Computed values

According to hybrid DFT (HSE06), neutral Rh_Ir in tetragonal Ir₂RhPt [P4/mmm, No. 123] (32-atom supercell, referenced to the pure elements) (remark: doubtful: it includes the strain energy of another functional's geometry) has a ΔE_f of -0.2 eV.